Crystal  Symmetry  Method  Remark  Result
CsKCd2AsP  C2/m  TM  doubtful: it includes the strain energy of another functional's geometry  formation energy -0.33 eV/atom
CuIrLaCa  No. 38  r²SCAN+SOC  -  density of states within about 0.2 eV of the Fermi energy 0.552 states/eV per atom; avg. Fermi velocity vF 3.918 10⁵ m/s
ordered MnFe2Al1.5In1.5  No. 139  HSE06  doubtful: it relaxed to a cell whose proportions differ from the given one's by over 8%  volume 16.5 Å^3/atom
Sn3ZrSe8  P-3m1  r²SCAN+rVV10  -  D_calc 5.710 g/cm³; mean nearest-neighbor separation 2.707 angstrom; cell length a 3.816 angstrom; lattice parameter c 24.89 angstrom; average distance from the Sn site to its 6 nearest neighbors 2.711 angstrom